Calculated properties

## InP (F-43m) with Ti on 3.12% of the In sites (6.1×10²⁰ cm⁻³), periodic array of neutral dopants, at the undoped r2SCAN+rVV10 lattice, site symmetry -42m, no spin-orbit coupling
r2SCAN results
remark: not checked against measurements; another form is close in energy, and other methods may prefer it
mean energy of the minority-spin Ti d level in the conduction band above the valence band edge: 2.11 eV
minority-spin Ti d conduction-band level bottom above the VBM: 1.67 eV
upper edge of the minority-spin titanium d level in the conduction band above the valence-band maximum: 2.79 eV
minority-spin Ti d-level occupancy in the CB: 0.0 %
Ti projection of the minority-spin Ti d-like band in the CB: 50 %